First-principles data

At the r2SCAN meta-GGA level, CoHfP2Ru (I-4m2) shows a DOS within ~0.2 eV of EF of 0.400 states/eV per atom, a direction-averaged Drude plasma frequency of 4.671 eV, a ħω_p,ab of 3.975 eV, a Drude plasma frequency for light polarized along c of 5.820 eV, a (ρλ)_avg over directions of 12.71 10⁻¹⁶ Ω m² and a ρλ figure of merit for basal-plane transport of 16.65 10⁻¹⁶ Ω m².

According to DFT (PBEsol), InY4Zn (P4/mmm) (at the lattice parameters of Y4AuZn) has a DOS within ~0.2 eV of EF of 1.155 states/eV per atom.

At the LDA (VWN) level, MgCuAl (Cmcm) shows a DOS within ~0.2 eV of EF of 0.285 states/eV per atom.

At the DFT (PBEsol) level, Mo4Nb2W3 (P-3m1) (-1% (0001) biaxial strain) shows a DOS within ~0.2 eV of EF of 0.475 states/eV per atom, a strain energy per atom of 3.874 meV atom⁻¹ and a ⟨σ∥⟩ (tension positive) of -4.253 GPa.

At the optB88-vdW level, Cu3Ge (Pm-3m) shows a DOS within ~0.2 eV of EF of 0.329 states/eV per atom and an average vF of 9.753 10⁵ m/s.

According to DFT (PBEsol), CuGeHf (P6_3/mmc) has a DOS within ~0.2 eV of EF of 0.356 states/eV per atom, a direction-averaged Drude plasma frequency of 4.168 eV, a ħω_p,ab of 3.463 eV, a Drude plasma frequency for light polarized along c of 5.303 eV, a (ρλ)_avg over directions of 15.93 10⁻¹⁶ Ω m² and a ρλ figure of merit for basal-plane transport of 21.76 10⁻¹⁶ Ω m².

At the HSE06 hybrid DFT level, AgIn3Ni (P3m1) shows a DOS within ~0.2 eV of EF of 0.201 states/eV per atom.

According to OFR2, VRh7 (Fm-3m) has a DOS within ~0.2 eV of EF of 0.954 states/eV per atom.

According to HSE06 hybrid DFT, As3In4N (Pmm2) (at the lattice parameters of In4NP3) has a DOS within ~0.2 eV of EF of 0.017 states/eV per atom.

At the r2SCAN+rVV10 level, D022 Ni3V shows a DOS within ~0.2 eV of EF of 0.607 states/eV per atom and an average vF of 2.935 10⁵ m/s.

According to HSE06 hybrid DFT, BP2Sb (P3m1) has a DOS within ~0.2 eV of EF of 0.284 states/eV per atom.

At the DFT (PBEsol) level, hcp Al (P63/mmc) (+1.6% uniaxial strain along [0001], other dimensions held) shows a DOS within ~0.2 eV of EF of 0.414 states/eV per atom, an average vF of 15.18 10⁵ m/s and a longitudinal stress in uniaxial tension (+) or compression (−) of 1.800 GPa.

At the r2SCAN+SOC level, ScPt2In (P4/mmm) shows a DOS within ~0.2 eV of EF of 0.418 states/eV per atom.

At the DFT (PBEsol) level, Al2Ga3P3Sb2 (R3m) (at the lattice parameters of Ga3Al2P3As2) shows a DOS within ~0.2 eV of EF of 0.061 states/eV per atom.

According to r2SCAN+rVV10, Cu2HfP2 (P-3m1) (pressurized to 8 GPa) has a DOS within ~0.2 eV of EF of 0.104 states/eV per atom.

At the HSE06 hybrid DFT level, TaNbCo3Cu (R3m) (+1.5% biaxial strain in the (0001) plane) shows a DOS within ~0.2 eV of EF of 0.393 states/eV per atom, a strain energy per atom of 7.097 meV atom⁻¹ and a ⟨σ∥⟩ (tension positive) of 5.871 GPa.

At the LDA+SOC level, AuCuInZr (F-43m) shows a DOS within ~0.2 eV of EF of 0.354 states/eV per atom and an average vF of 6.382 10⁵ m/s.

At the DFT (PBEsol) level, Mo2RhPt (Pmmm) shows a DOS within ~0.2 eV of EF of 0.729 states/eV per atom, an average vF of 4.334 10⁵ m/s, a G_VRH of 165.0 GPa, a polycrystalline Young's modulus (Hill) of 418.3 GPa, a direction-averaged Drude plasma frequency of 6.182 eV and a (ρλ)_avg over directions of 8.097 10⁻¹⁶ Ω m².

According to r2SCAN meta-GGA, RuCu5 (Cmmm) has a DOS within ~0.2 eV of EF of 0.779 states/eV per atom.

At the HISS+SOC level, InSc2Te2Y (P4mm) ((001)-plane biaxial strain: +1.6%, cell clamped out of plane) shows a DOS within ~0.2 eV of EF of 0.526 states/eV per atom, a strain energy per atom of 4.681 meV atom⁻¹ and a ⟨σ∥⟩ (tension positive) of 1.760 GPa.

According to DFT (PBEsol), BaGe3Pd (I4mm) (-3% strain along the [110] axis, no transverse cell relaxation) has a DOS within ~0.2 eV of EF of 0.360 states/eV per atom, a strain energy per atom of 8.082 meV atom⁻¹ and a longitudinal stress in uniaxial tension (+) or compression (−) of -4.240 GPa.

According to DFT-LDA, Mg3ZrRh4 (P4/mmm) has a DOS within ~0.2 eV of EF of 0.362 states/eV per atom.

According to HSE06 hybrid DFT, Cu3Mo (Fm-3m) has a DOS within ~0.2 eV of EF of 0.549 states/eV per atom and an average vF of 3.906 10⁵ m/s.

According to SG4, C2Mo2Nb (R-3m) has a DOS within ~0.2 eV of EF of 0.500 states/eV per atom.

According to r2SCAN meta-GGA, LaNiO2 (P4/mmm) (-1% biaxial strain in the (100) plane) has a DOS within ~0.2 eV of EF of 0.125 states/eV per atom, a spin polarization around the Fermi energy of 57.76 % and a largest on-site spin moment of 0.919 Bohr magnetons.

At the DFT (PBEsol) level, AgCu4Y (F-43m) (at the lattice parameters of YPd4Ag) shows a DOS within ~0.2 eV of EF of 0.663 states/eV per atom, a direction-averaged Drude plasma frequency of 3.765 eV and a (ρλ)_avg over directions of 13.73 10⁻¹⁶ Ω m².

According to DFT-LDA, BCo2In2La (P4/mmm) has a DOS within ~0.2 eV of EF of 0.686 states/eV per atom, a spin polarization around the Fermi energy of 12.17 % and a largest on-site spin moment of 0.653 Bohr magnetons.

At the r2SCAN meta-GGA level, BaSrZn4 (P6/mmm) (at the lattice parameters of BaSrAu4) shows a DOS within ~0.2 eV of EF of 0.865 states/eV per atom, a direction-averaged Drude plasma frequency of 4.205 eV, a ħω_p,ab of 4.627 eV, a Drude plasma frequency for light polarized along c of 3.199 eV, a (ρλ)_avg over directions of 14.57 10⁻¹⁶ Ω m² and a ρλ figure of merit for basal-plane transport of 12.65 10⁻¹⁶ Ω m².

At the r2SCAN meta-GGA level, SiSn7 (R3m) ((11-20)-plane biaxial strain: +1.5%, cell clamped out of plane) shows a DOS within ~0.2 eV of EF of 0.051 states/eV per atom, a strain energy per atom of 5.152 meV atom⁻¹ and a ⟨σ∥⟩ (tension positive) of 1.576 GPa.

At the r2SCAN meta-GGA level, TiAu4 (I4/m) (-1.5% uniaxial strain along [100]) shows a DOS within ~0.2 eV of EF of 0.637 states/eV per atom, a strain energy per atom of 1.031 meV atom⁻¹ and a longitudinal stress in uniaxial tension (+) or compression (−) of -1.233 GPa.

At the r2SCAN meta-GGA level, NiTaTi2 (P4/mmm) (at the lattice parameters of Ti2MoNi) shows a DOS within ~0.2 eV of EF of 1.095 states/eV per atom and an average vF of 3.536 10⁵ m/s.

According to r2SCAN meta-GGA, Au3CsNa2 (P4/mmm) has a DOS within ~0.2 eV of EF of 0.190 states/eV per atom.